## Ga3PAs2 (space group Cm, No. 8), uniaxial strain ∥ [001]: +2.4%, transverse dimensions constant
PBE results
theoretical band gap: 0.34 eV

## L12 PtCu3, lattice parameters set to PtNi3 values
SCAN results
remark: doubtful
mean Fermi velocity: 6.077 10⁵ m/s